Computed values

Within r²SCAN, ordered Zr0.5Ti0.5N(01-12) surface (R-3m, no. 166) is found to have an E_surf of 2.1 J/m^2.

O4 V2 Zn1 (I41/a, no. 88) was studied in r2SCAN+U, where its ΔG(*OH) equals -0.61 eV, its OER overpotential equals 1.23 V and its ΔG_O* − ΔG_OH* equals 0.80 eV.

Within HSE, strontium metatantalate (P4/mmm, no. 123) is found to have a computed smallest valence-to-conduction band separation at the same k-point of 4.23 eV. Experimentally, SrTa2O6 (orthorhombic, Pnma) has a band gap of 4.4 eV.

Within r²SCAN, Cd2 Mg1 O3 (P-3m1, no. 164) is found to have a total magnetic moment per atom of 0.0 μ_B/atom.

Within r²SCAN, Os3 P2 Si1 Zr3(20-21) surface (P-62m, no. 189) is found to have an E_surf of 2.1 J/m^2.

Neutral v(Ge) in Ge2 N1 V2 (P63/mmc, no. 194) (Ge-rich conditions) was studied in r²SCAN, where its defect formation energy equals 0.6 eV.

Within r2SCAN+D4, titanium(II) chloride (P63/mmc, no. 194) is found to have a density of 3.33 g cm⁻³ and a decomposition energy (negative if stable) of 19 meV/atom. When TiCl2 (P-3m1) is measured, the density is 3.13 g/cm³ (298 K).

niobium(II) oxide (Pm-3m, no. 221) was studied in r²SCAN, where its total magnetic moment per atom equals 0.0 μ_B/atom.